## BiGa$_2$SbO$_8$ (Cmmm)
r2SCAN meta-GGA results
bismuth electric field gradient (V$_{zz}$): 29.3 ×10²¹ V/m²
Bi-site field-gradient asymmetry parameter: 0.84
magnitude of C$_Q$(Bi): 299 MHz
highest nuclear quadrupole resonance frequency of bismuth: 46.8 MHz
gallium electric field gradient (V$_{zz}$): -3.32 ×10²¹ V/m²
Ga-site field-gradient asymmetry parameter: 0.20

## YFe$_4$Ge$_2$ (yttrium iron germanide) (P4$_2$/mnm)
r2SCAN meta-GGA results
electron occupation of the 4p subshell per germanium atom: 3.3
centroid of the occupied Ge 4p PDOS (E$_F$ = 0): -3.50 eV

## TiOF$_2$ (titanyl fluoride) (C222$_1$)
r2SCAN+rVV10 results
calculated direct band gap deformation potential ∂E$_g$,dir/∂ln V: -1.08 eV
K: 48.9 GPa

## Rb$_3$YU$_2$Te$_6$ (rubidium yttrium uranium telluride) (C2/m)
r2SCAN+rVV10 results
average Bader volume of Rb: 29.9 Å3
average Bader volume of Y: 16.9 Å3
average Bader volume of U: 24.8 Å3
average Bader volume of Te: 50.7 Å3

## Ca$_2$Pd$_2$Ag intermetallic (Immm)
r2SCAN meta-GGA results
reflectance (λ = 450 nm): 45 %
reflectance (λ = 550 nm): 51 %
reflectance (λ = 633 nm): 47 %
reflectance (λ = 650 nm): 49 %

## Cs2KLaCl6 (P21/c)
r2SCAN+rVV10 results
cesium electric field gradient (V$_{zz}$): -2.35 ×10²¹ V/m²
Cs-site field-gradient asymmetry parameter: 0.87
magnitude of C$_Q$(Cs): 0.195 MHz
highest nuclear quadrupole resonance frequency of cesium: 0.038 MHz
potassium electric field gradient (V$_{zz}$): 0.34 ×10²¹ V/m²
K-site field-gradient asymmetry parameter: 0.57

## Ni2PdTe6 (P-31m)
r2SCAN+rVV10 results
heat of formation: -0.28 eV atom⁻¹

## K$_2$ZnMnCl$_6$ (potassium zinc manganese chloride) (R$\bar{3}$)
r2SCAN+U results
first-neighbor distance r(Zn–Cl): 2.46 angstrom
first-neighbor distance r(Mn–Cl): 2.53 angstrom
first-neighbor distance r(K–Cl): 3.15 angstrom

## KTiS$_2$ (potassium titanium sulfide) (R$\bar{3}$m)
r2SCAN meta-GGA results
imaginary part of the dielectric constant due to interband transitions at 3 eV: 3.1
imaginary part of the dielectric constant due to interband transitions at 5 eV: 7.5

## C$_6$H$_{14}$O$_9$ (C2/c)
r2SCAN+rVV10 results
first-neighbor distance r(H–O): 0.98 angstrom
first-neighbor distance r(C–H): 1.09 angstrom
first-neighbor distance r(C–O): 1.41 angstrom

## K$_2$Na$_3$TlO$_4$ (potassium sodium thallium oxide) (Pnnm)
r2SCAN meta-GGA results
electron occupation of the 2p subshell per oxygen atom: 5.2
oxygen 2p band centre (filled states only, valence band top at zero): -0.79 eV

## ThSc$_2$ intermetallic (R$\bar{3}$m)
r2SCAN meta-GGA results
mean atomic volume: 27.1 A^3/atom